When Co2GeLaP (I4mm) is calculated with r2SCAN, the Curie temperature is 262 K, the magnetic transition temperature from mean-field theory (MFT) is 355 K, the TCW is 355 K and the magnon band width is 417 meV.